First-principles data

Calculations on the reaction Si-N + H2O → Si-OH + H-N of one molecule with one Si-N bond in amorphous Si<sub>28</sub>B<sub>24</sub>N<sub>54</sub>C<sub>8</sub>H<sub>10</sub> cell representing SiBCN with 8 at.% H (at one 1.71 Å bond picked as typical, with the attacked Si bonded to 3 N and 1 C, and the leaving N to 1 H and 2 Si at angles of 114° and 128° to the bond, with the molecule beside it, before it reacts) with r²SCAN+rVV10 (remark: the glass is a bond-switching model) yield a Si(attacked)–N(leaving) distance of 1.71 Å, an internuclear distance r between the attacked silicon and the oxygen of the attacking molecule of 4.91 Å, an interatomic distance between the reacting molecule's O and the migrating H of 0.97 Å and a distance between the leaving-group nitrogen and the transferring hydrogen of 3.02 Å.

Calculations on the reaction Si-N + H2O → Si-OH + H-N of one molecule with one Si-N bond in amorphous SiCN:H with a hydrogen content of 39 at.% (simulation cell Si<sub>36</sub>N<sub>22</sub>C<sub>28</sub>H<sub>54</sub>) (at one 1.79 Å bond picked for a low product, with the attacked Si bonded to 4 N, and the leaving N to 3 Si at angles of 112° and 127° to the bond, in the product) with r²SCAN+rVV10 (remark: the glass is a bond-switching model) yield a Si(attacked)–N(leaving) distance of 3.27 Å, an internuclear distance r between the attacked silicon and the oxygen of the attacking molecule of 1.65 Å, an interatomic distance between the reacting molecule's O and the migrating H of 3.95 Å and a distance between the leaving-group nitrogen and the transferring hydrogen of 1.01 Å.

Calculations on the reaction Si-N + NH3 → Si-NH2 + H-N of one molecule with one Si-N bond in amorphous Si2N2O (at one 1.76 Å bond picked for a low transition state, with the attacked Si bonded to 2 O and 2 N, and the leaving N to 3 Si at angles of 116° and 130° to the bond, with the molecule beside it, before it reacts) with r²SCAN+rVV10 (remark: a learned potential made the glass) yield a Si(attacked)–N(leaving) distance of 1.88 Å, an internuclear distance r between the attacked silicon and the nitrogen of the attacking molecule of 1.83 Å, an interatomic distance between the reacting molecule's N and the migrating H of 1.03 Å and a distance between the leaving-group nitrogen and the transferring hydrogen of 2.44 Å.

Calculations on the reaction Si-N + HBr → Si-Br + H-N of one molecule with one Si-N bond in hydrogenated amorphous silicon nitride (SiN:H) with 20% H (modelled as Si44N62H26) (at one 1.79 Å bond picked for a low product and as typical, with the attacked Si bonded to 1 H and 3 N, and the leaving N to 1 H and 2 Si at angles of 109° and 136° to the bond, in the product) with r²SCAN+rVV10 (remark: the glass is a bond-switching model; the molecule falls apart with no barrier) yield a Si(attacked)–N(leaving) distance of 2.38 Å, an internuclear distance r between the attacked silicon and the bromine of the attacking molecule of 2.33 Å, an interatomic distance between the reacting molecule's Br and the migrating H of 2.76 Å and a distance between the leaving-group nitrogen and the transferring hydrogen of 1.02 Å.

Calculations on the reaction Si-N + HCl → Si-Cl + H-N of one molecule with one Si-N bond in amorphous Si<sub>40</sub>O<sub>40</sub>N<sub>18</sub>C<sub>10</sub>H<sub>14</sub> cell representing SiOCN with 11 at.% H (at one 1.81 Å bond picked as typical, with the attacked Si bonded to 2 O and 2 N, and the leaving N to 3 Si at angles of 106° and 127° to the bond, at the transition state) with r²SCAN+rVV10 (remark: the glass is a bond-switching model) yield a Si(attacked)–N(leaving) distance of 2.15 Å, an internuclear distance r between the attacked silicon and the chlorine of the attacking molecule of 2.52 Å, an interatomic distance between the reacting molecule's Cl and the migrating H of 1.81 Å and a distance between the leaving-group nitrogen and the transferring hydrogen of 1.07 Å.

Calculations on the reaction Si-N + H2O → Si-OH + H-N of one molecule with one Si-N bond in amorphous Si4O5N2 (at one 1.73 Å bond picked as typical, with the attacked Si bonded to 2 O and 2 N, and the leaving N to 3 Si at angles of 131° and 131° to the bond, in the product) with r²SCAN+rVV10 (remark: a learned potential made the glass; the attacked bond doesn't fully break) yield a Si(attacked)–N(leaving) distance of 1.91 Å, an internuclear distance r between the attacked silicon and the oxygen of the attacking molecule of 1.75 Å, an interatomic distance between the reacting molecule's O and the migrating H of 3.32 Å and a distance between the leaving-group nitrogen and the transferring hydrogen of 1.02 Å.

With r²SCAN+rVV10, we obtain for the reaction Si-N + H2 → Si-H + H-N of one molecule with one Si-N bond in Si-rich a-SiN:H with 13 at.% H (Si<sub>52</sub>N<sub>56</sub>H<sub>16</sub> model) (unreacted molecule adjacent to a 1.85 Å bond picked for a low-energy TS, target Si 4-fold coordinated by N, leaving N 3-fold by Si at 110° and 131° to the bond) (remark: the glass is a bond-switching model) a Si(attacked)–N(leaving) distance of 1.85 Å, a Si–H attack distance (target atom to the attacking atom of the molecule) of 4.33 Å, a H(attacking)–H(transferred) distance of 0.75 Å and a distance between the leaving-group nitrogen and the transferring hydrogen of 2.80 Å.